Calculated properties

According to rev-vdW-DF2, interstitially dissolved oxygen just under the stepped (10-15) face of ruthenium (O adlayer at 14.8 at./nm² (15 at./cell), most weakly held atom buried at its energetically preferred site no more than 2.15 Å down, rest of the layer still on the surface) (remark: this method missed its lab check on pure metals) has an energy relative to O on the surface of 1.65 eV.
According to RPBE on rescaled rev-vdW-DF2 geometries, O occupying an interstitial site under the (131) surface of TiSi2 in the C54 structure with mixed Si/Ti termination (axes a < b < c, the most weakly bound atom of an adsorbed layer of 5.4 O atoms/nm² (4 per cell), with the others left on the surface, most stable site 2.15 to 4.3 Å deep) (remark: the same calculation in rev-vdW-DF2 missed its lab check on pure metals) has an energy relative to O on the surface of 2.78 eV.